Simulation summary

compound  symmetry  system  functional  result
Pb5ZrTi4O15  #35  (150)-oriented surface, ZrTi4O10-terminated, with Pb5O5 beneath, from the bulk band edges  HSE06  E_vac − E_VBM 5.89 eV
Pd3PtSe8  #166  -  r2SCAN+rVV10  exfoliation energy normalised by in-plane area 20.9 meV/Å^2; exfoliation energy per atom 82 meV atom⁻¹; exfoliation energy E_exf referenced to a more stable stacking sequence 26.9 meV/Å^2